First-principles data

- MoOBr* dissociation to MoBr* and O* on Mo/Si-terminated t-MoSi$_{2}$(110): rev-vdW-DF2 (remark: the saddle has no imaginary mode on a rigid slab) length of the breaking Mo-O bond in the transition state 2.68 Å, net atomic Bader charges summed over the adsorbate in the transition state -1.69 e, ΔZPE‡ (forward) -0.03 eV
- reaction MoO2(acac)2* → MoO2(acac)* + acac* on Mo(110) precovered with 14.3 Zn per nm², 1.75 nm² cell, acac: acetylacetonate: rev-vdW-DF2 (remark: DFT didn't follow the whole path) length of the breaking Mo-O bond in the transition state 3.06 Å, magnitude of the imaginary vibrational wavenumber at the saddle point, slab kept rigid 54 cm-1, net atomic Bader charges summed over the adsorbate in the transition state -1.24 e, ΔZPE‡ (forward) -0.06 eV
- bond scission in MoO$_{2}$Br$_{2}$* yielding MoOBr$_{2}$* + O* on Si-terminated Mo$_{3}$Si(110) after adsorption of an additional 8.9 Si atoms nm⁻², 1.35 nm² cell: rev-vdW-DF2 length of the breaking Mo-O bond in the transition state 3.33 Å, magnitude of the imaginary vibrational wavenumber at the saddle point, slab kept rigid 35 cm-1, net atomic Bader charges summed over the adsorbate in the transition state -2.65 e, ΔZPE‡ (forward) -0.01 eV